With HSE, we obtain for the (001) surface of gamma-SnF2 (P41212) (6.1 Å film) a calculated band gap E$_g$ of 3.98 eV. Calculations on AgAl$_2$Ni (R3m, no. 160) with EAM (force field) (remark: doubtful: it relaxed to a cell whose proportions differ from the given one's by over 8%) yield a G$_H$ of 36.17 GPa, a Young's modulus (Voigt–Reuss–Hill average) of 97.51 GPa, a stiffness matrix element C11 of 168.0 GPa, a stiffness matrix element C12 of 86.83 GPa, a stiffness matrix element C13 of 74.76 GPa and a stiffness matrix element C33 of 155.9 GPa.